Within GGA-PBEsol, hexagonal ScCsS₂ (P6₃/mmc) (at 3 GPa) is found to have a calculated minimum direct energy gap of 2.408 eV.